First-principles data

Task: estimate the PBEsol result for rhombohedral CdInAsS in R3m, No. 160 (remark: without LO-TO splitting).
Answer: highest phonon wavenumber at q = 0 (without LO–TO splitting) 270 cm^-1

Task: estimate the BEEF-vdW result for the (101) surface of NiAuIn4 in P4/mmm (14.6 Å film).
Answer: electron work function 4.23 eV